Simulation summary

## SnSiO4 in P21, +1.5% uniaxial strain along [001], other dimensions held
HSE06@PBE results
calculated energy gap: 4.94 eV

## YIn₂AlN₄ in P2/m
GW (G0W0 from PBEsol) results
calculated energy gap: 1.07 eV

## L12 PtPd₃ in Pm3̄m, on the lattice of MnPd3
DFT (r2SCAN) results
calculated energy gap: 0.00 eV

## YBiCr2O6 in R3, +3.6% biaxial strain in the (0001) plane
HSE03 results
calculated energy gap: 2.54 eV

## Ag₂PbSbI in P3m1
HSE06@PBE results
calculated energy gap: 0.93 eV

## Ge2Bi2Se5 in P-3m1
HSE06@PBE results
calculated energy gap: 0.77 eV

## H₂NiO₂ in C2/m
optB86b-vdW+U results
calculated energy gap: 3.21 eV
lab value: H2NiO2 (P-3m1): optical gap 3.7 eV (approximate, p-type, discharged electrode material, optical absorption)

## TiPBr in P3m1, -1.5% biaxial strain in the (0001) plane, other dimensions held
hybrid DFT (HSE06) results
calculated energy gap: 1.66 eV